DFT results

| Crystal | Space group | Theory | Result |
|---|---|---|---|
| FeCu$_5$Al$_2$ | No. 123 | r²SCAN | field gradient Vzz (Fe) 2.15 ×10²¹ V/m²; field gradient's asymmetry (Fe) 0.00 |
| YbPdZn | No. 62 | r²SCAN | field gradient Vzz (Pd) 6.50 ×10²¹ V/m²; field gradient's asymmetry (Pd) 0.79; quadrupole coupling size (Pd) 104 MHz; highest NQR line (Pd) 28.4 MHz; field gradient Vzz (Zn) -2.25 ×10²¹ V/m²; field gradient's asymmetry (Zn) 0.89 |
| MgPd$_6$Te$_2$ | No. 189 | r²SCAN | field gradient Vzz (Mg) -0.27 ×10²¹ V/m²; field gradient's asymmetry (Mg) 0.00; quadrupole coupling size (Mg) 1.30 MHz; highest NQR line (Mg) 0.391 MHz; field gradient Vzz (Te) 2.84 ×10²¹ V/m²; field gradient's asymmetry (Te) 0.00 |
| CrAgAl$_2$ | No. 123 | r²SCAN | field gradient Vzz (Al) 0.73 ×10²¹ V/m²; field gradient's asymmetry (Al) 0.00; quadrupole coupling size (Al) 2.60 MHz; highest NQR line (Al) 0.780 MHz |
| CaAg5Al7 | Imm2 | r²SCAN | field gradient Vzz (Ca) -0.35 ×10²¹ V/m²; field gradient's asymmetry (Ca) 0.58; quadrupole coupling size (Ca) 0.347 MHz; highest NQR line (Ca) 0.072 MHz |
| SrTiTeO$_6$ | No. 149 | r²SCAN | field gradient Vzz (Sr) -3.45 ×10²¹ V/m²; field gradient's asymmetry (Sr) 0.00; quadrupole coupling size (Sr) 25.5 MHz; highest NQR line (Sr) 4.24 MHz; field gradient Vzz (Ti) 1.66 ×10²¹ V/m²; field gradient's asymmetry (Ti) 0.00 |
| C$_{13}$H$_9$NO$_6$ | No. 2 | r2SCAN+rVV10 | field gradient Vzz (N) -2.39 ×10²¹ V/m²; field gradient's asymmetry (N) 0.11; quadrupole coupling size (N) 1.18 MHz; highest NQR line (N) 0.920 MHz |
| Cu4HfS4 | I-42m | r²SCAN | field gradient Vzz (Hf) 3.17 ×10²¹ V/m²; field gradient's asymmetry (Hf) 0.00; quadrupole coupling size (Hf) 259 MHz; highest NQR line (Hf) 55.4 MHz; field gradient Vzz (S) -2.32 ×10²¹ V/m²; field gradient's asymmetry (S) 0.04 |
| FeIr$_4$CuGa$_2$ | No. 123 | r²SCAN | field gradient Vzz (Fe) 0.75 ×10²¹ V/m²; field gradient's asymmetry (Fe) 0.00; field gradient Vzz (Cu) 0.49 ×10²¹ V/m²; field gradient's asymmetry (Cu) 0.00; quadrupole coupling size (Cu) 2.62 MHz; highest NQR line (Cu) 1.31 MHz |
| Sc$_5$SiO$_5$ | No. 12 | r²SCAN | field gradient Vzz (Si) -0.64 ×10²¹ V/m²; field gradient's asymmetry (Si) 0.87 |
| Sc$_2$Ir$_3$Al$_9$ | No. 63 | r²SCAN | field gradient Vzz (Sc) 0.16 ×10²¹ V/m²; field gradient's asymmetry (Sc) 0.95; quadrupole coupling size (Sc) 0.829 MHz; highest NQR line (Sc) 0.160 MHz |
| CaGe2NbO7 | C2 | r²SCAN | field gradient Vzz (Ca) 4.46 ×10²¹ V/m²; field gradient's asymmetry (Ca) 0.70; quadrupole coupling size (Ca) 4.40 MHz; highest NQR line (Ca) 0.894 MHz; field gradient Vzz (Ge) -6.06 ×10²¹ V/m²; field gradient's asymmetry (Ge) 0.85 |
| AcRu$_2$B$_2$ | No. 70 | r²SCAN | field gradient Vzz (B) -1.03 ×10²¹ V/m²; field gradient's asymmetry (B) 0.82; quadrupole coupling size (B) 1.01 MHz; highest NQR line (B) 0.558 MHz |
| Ca$_3$YPd$_8$ | No. 160 | r²SCAN | field gradient Vzz (Y) 0.02 ×10²¹ V/m² |
| spinel CuCrTiS$_4$ | No. 74 | r²SCAN | field gradient Vzz (Cu) -1.34 ×10²¹ V/m²; field gradient's asymmetry (Cu) 0.69; quadrupole coupling size (Cu) 7.11 MHz; highest NQR line (Cu) 3.83 MHz; field gradient Vzz (Cr) -1.13 ×10²¹ V/m²; field gradient's asymmetry (Cr) 0.86 |
| Al(SO$_4$)F | No. 15 | r²SCAN | field gradient Vzz (Al) 0.73 ×10²¹ V/m²; field gradient's asymmetry (Al) 0.92; quadrupole coupling size (Al) 2.58 MHz; highest NQR line (Al) 0.691 MHz; field gradient Vzz (S) 0.99 ×10²¹ V/m²; field gradient's asymmetry (S) 0.16 |
| Rb$_2$NiVS$_4$ | No. 70 | r2SCAN+rVV10 | field gradient Vzz (S) 4.12 ×10²¹ V/m²; field gradient's asymmetry (S) 0.60; quadrupole coupling size (S) 6.91 MHz; highest NQR line (S) 3.66 MHz |
| C$_{14}$H$_{19}$NO$_4$ | No. 2 | r2SCAN+rVV10 | field gradient Vzz (N) 6.66 ×10²¹ V/m²; field gradient's asymmetry (N) 0.82; quadrupole coupling size (N) 3.29 MHz; highest NQR line (N) 3.14 MHz |
| Ba$_4$PtGa$_4$ | No. 137 | r²SCAN | field gradient Vzz (Ba) -3.78 ×10²¹ V/m²; field gradient's asymmetry (Ba) 0.97; quadrupole coupling size (Ba) 21.6 MHz; highest NQR line (Ba) 12.4 MHz; field gradient Vzz (Ga) -2.94 ×10²¹ V/m²; field gradient's asymmetry (Ga) 0.48 |
| Y$_3$InGe$_2$ | No. 62 | r²SCAN | field gradient Vzz (In) -8.03 ×10²¹ V/m²; field gradient's asymmetry (In) 0.29; quadrupole coupling size (In) 150 MHz; highest NQR line (In) 24.8 MHz |
| RaTe$_2$ | No. 15 | r2SCAN+rVV10 | field gradient Vzz (Ra) -5.19 ×10²¹ V/m²; field gradient's asymmetry (Ra) 0.52; field gradient Vzz (Te) 78.7 ×10²¹ V/m²; field gradient's asymmetry (Te) 0.13 |
| W$_3$MoSe$_4$S$_4$ | No. 156 | r2SCAN+rVV10 | field gradient Vzz (Mo) -5.92 ×10²¹ V/m²; field gradient's asymmetry (Mo) 0.00; quadrupole coupling size (Mo) 3.15 MHz; highest NQR line (Mo) 0.944 MHz |
| HfFeSn | No. 189 | r²SCAN | field gradient Vzz (Hf) 6.06 ×10²¹ V/m²; field gradient's asymmetry (Hf) 0.52; quadrupole coupling size (Hf) 494 MHz; highest NQR line (Hf) 103 MHz; field gradient Vzz (Sn) 9.12 ×10²¹ V/m²; field gradient's asymmetry (Sn) 0.32 |
| CaAg(SO$_4$)$_2$ | No. 2 | r²SCAN | field gradient Vzz (Ag) 4.34 ×10²¹ V/m²; field gradient's asymmetry (Ag) 0.71; field gradient Vzz (Ca) -2.39 ×10²¹ V/m²; field gradient's asymmetry (Ca) 0.10; quadrupole coupling size (Ca) 2.36 MHz; highest NQR line (Ca) 0.505 MHz |
| YBeF$_5$ | No. 15 | r²SCAN | field gradient Vzz (Y) -3.94 ×10²¹ V/m²; field gradient's asymmetry (Y) 0.87; field gradient Vzz (Be) -0.072 ×10²¹ V/m²; field gradient's asymmetry (Be) 0.51; quadrupole coupling size (Be) 0.093 MHz; highest NQR line (Be) 0.048 MHz |
| Au$_2$Sn | No. 62 | r²SCAN | field gradient Vzz (Sn) -6.13 ×10²¹ V/m²; field gradient's asymmetry (Sn) 0.02 |
| Rb$_2$GeTeSe$_2$ | No. 12 | r2SCAN+rVV10 | field gradient Vzz (Ge) -8.19 ×10²¹ V/m²; field gradient's asymmetry (Ge) 0.66; quadrupole coupling size (Ge) 38.8 MHz; highest NQR line (Ge) 6.24 MHz; field gradient Vzz (Te) 68.0 ×10²¹ V/m²; field gradient's asymmetry (Te) 0.00 |
| NaEuMo$_2$O$_8$ | No. 82 | r²SCAN | field gradient Vzz (Na) -0.35 ×10²¹ V/m²; field gradient's asymmetry (Na) 0.00; quadrupole coupling size (Na) 0.890 MHz; highest NQR line (Na) 0.445 MHz |
| Ti$_8$Si | No. 139 | r²SCAN | field gradient Vzz (Si) -0.85 ×10²¹ V/m²; field gradient's asymmetry (Si) 0.00 |
| Cs$_2$NpTe$_3$ | No. 63 | r2SCAN+rVV10 | field gradient Vzz (Cs) 4.60 ×10²¹ V/m²; field gradient's asymmetry (Cs) 0.01; quadrupole coupling size (Cs) 0.382 MHz; highest NQR line (Cs) 0.082 MHz |
| Li$_6$WO$_6$ | No. 148 | r²SCAN | field gradient Vzz (Li) -0.122 ×10²¹ V/m²; field gradient's asymmetry (Li) 0.90; quadrupole coupling size (Li) 0.118 MHz; highest NQR line (Li) 0.066 MHz; field gradient Vzz (W) 2.67 ×10²¹ V/m²; field gradient's asymmetry (W) 0.00 |
| LaPt2Ga2 | I4/mmm | r²SCAN | field gradient Vzz (La) -6.53 ×10²¹ V/m²; field gradient's asymmetry (La) 0.00; quadrupole coupling size (La) 32.5 MHz; highest NQR line (La) 6.97 MHz; field gradient Vzz (Ga) 1.33 ×10²¹ V/m²; field gradient's asymmetry (Ga) 0.00 |